1. monoclinic Ge2 Ru1 Sm2 (C2/m, monoclinic): r²SCAN Sm-5d N(EF) per eV per Sm atom 0.75, Ru-4d N(EF) per eV per Ru atom 0.65, Ge-4s N(EF) per eV per Ge atom 0.022, Ge-4p N(EF) per eV per Ge atom 0.22
2. tetragonal La2 Te1 (I4/mmm, tetragonal): r²SCAN+rVV10 La-5d N(EF) per eV per La atom 1.03, La-4f N(EF) per eV per La atom 0.13, Te-5s N(EF) per eV per Te atom 0.009, Te-5p N(EF) per eV per Te atom 0.056
3. orthorhombic F5 Hg1 Ra1 (Immm, orthorhombic): r²SCAN Ra-6d N(EF) per eV per Ra atom 0.020, Hg-5d N(EF) per eV per Hg atom 0.54, F-2p N(EF) per eV per F atom 0.21
4. La2Ir9Al16 (Immm): r²SCAN La-5d N(EF) per eV per La atom 0.56, La-4f N(EF) per eV per La atom 0.066, Ir-5d N(EF) per eV per Ir atom 0.26, Al-3p N(EF) per eV per Al atom 0.21
5. tetragonal Ag3 Ru1 Y4 (P4/mmm, tetragonal): r²SCAN Y-4d N(EF) per eV per Y atom 0.78, Ru-4d N(EF) per eV per Ru atom 0.44, Ag-4d N(EF) per eV per Ag atom 0.068
6. monoclinic Co2 Fe8 Rh1 (C2/m, monoclinic): r²SCAN Fe-3d N(EF) per eV per Fe atom 0.30, Co-3d N(EF) per eV per Co atom 0.20, Rh-4d N(EF) per eV per Rh atom 0.20
7. tetragonal Ba3 Ir2 Zn7 (I4/mmm, tetragonal): r²SCAN Ba-5d N(EF) per eV per Ba atom 0.61, Ir-5d N(EF) per eV per Ir atom 0.17, Zn-3d N(EF) per eV per Zn atom 0.006
8. tetragonal Cu1 Ga4 Sc5 (P4/mmm, tetragonal): r²SCAN Sc-3d N(EF) per eV per Sc atom 0.81, Cu-3d N(EF) per eV per Cu atom 0.24, Ga-4s N(EF) per eV per Ga atom 0.023, Ga-4p N(EF) per eV per Ga atom 0.19